DFT results

* cubic AlIr in Pm-3m, vacancy-mediated migration of gold, on Al's site, paired with a vacancy of Al: r2SCAN Bader charge of Au (at the transition state) -0.20 e, magnetic moment of Au (at the transition state) 0 μB, relaxation volume (at the transition state) 7.6 Å³, shortest Au-Ir distance (at the transition state) 2.46 Å
* Ge, H<sub>i</sub>–v<sub>Ge</sub> center, in its lowest form at each charge: HSE06 (remark: the spin is unsure) transition level above valence band (0/-1) 0.17 eV, pressure coefficient of the transition level's height above the valence band (0/-1) 2 meV/GPa, pressure coefficient of the transition level's depth below the conduction band (0/-1) 49 meV/GPa
* the transition state of the gas-phase protolysis Nb((CH3)3CN)(N(CH3)2)3 + CH3CH(CH3)OH → Nb(CH3CH(CH3)O)((CH3)3CN)(N(CH3)2)2 + HN(CH3)2, singlet path: ωB97X-D3(BJ) H-N distance (forming bond) 1.40 Å, H-N Mayer bond order (forming bond) 0.29
* adsorbate-free W(110), band of the symmetric C-H stretch of CH3 bonded to C (one mode per cell) at the reacting site after the step EtSH → SEt* + H* (EtSH dissociates at a bond to H), 1.1 nm² cell: r2SCAN+rVV10 (remark: such values missed their lab check in r2SCAN+rVV10; the product may have lower forms) harmonic wavenumber 3012 cm-1, anharmonic wavenumber (Morse estimate) 2884 cm-1, harmonic wavenumber with D in place of H 2163 cm-1
* reaction Ru(CO)4* → Ru(CO)3* + CO* on Ru/Si-terminated CsCl-type RuSi(110) precovered with 4.1 I per nm², 0.97 nm² cell: r2SCAN+rVV10//rev-vdW-DF2 (remark: the same calculation in rev-vdW-DF2 missed its lab check on clean surfaces' barriers; the saddle has no imaginary mode on a rigid slab; the saddle is mainly another motion than the bond's breaking; the clean surface's value is doubtful) energy of the transition state less that on the clean surface, both relative to the gas 1.09 eV
* perovskite SrTiO<sub>3</sub> with 4 Sr replaced by Nd and 4 Ti by Al in a supercell of 8 formula units, one quasi-random cell, stress-free, space group Cc: r2SCAN+rVV10 (remark: not checked against measurements) mean bond length of Al 1.913 Å, shortest bond of Al 1.897 Å, effective coordination number of Al 6, largest displacement of Al from its ideal site 0.01 Å, largest displacement of O from its ideal site 0.43 Å
* tetragonal HfO<sub>4</sub>Si in I4<sub>1</sub>/amd, N<sub>O</sub>–N<sub>O</sub> center, charge +1, spin 1/2, about C1 symmetry, nucleus: N with 1 N at 1.37 Å, 1 Si at 1.78 Å and 1 Hf at 2.14 Å, part of the defect and with the most spin: r2SCAN on HSE06 geometries (remark: a lower, rearranged state exists) quadrupole coupling eQVzz/h of ¹⁴N -4.26 MHz, net spin on the atom (in its Voronoi cell) 0.599 electrons
* Zn-substituted polar orthorhombic Hf<sub>0.5</sub>Zr<sub>0.5</sub>O<sub>2</sub> with Zn on 3.12% of cation sites and 1.56% of the O sites vacant to compensate it, (111) film at -2% biaxial strain, one quasi-random Zr16Hf15ZnO63 cell, uniform polarization reversal with oxygen crossing the cation planes, through Pbcm: r2SCAN+rVV10 (remark: this method missed its lab check; real films switch at far lower fields) intrinsic coercive field from the path's steepest slope (forward) 14.6 MV/cm, intrinsic coercive field from the path's steepest slope (backward) 15.0 MV/cm